crystal & space group & case & theory & average electron effective mass [m_e] \\
\hline
monoclinic Ga$_{5}$InSe$_{3}$Te$_{3}$ & Cm & under biaxial strain of +1% in the (001) plane & vdW-DF-cx & 0.26 \\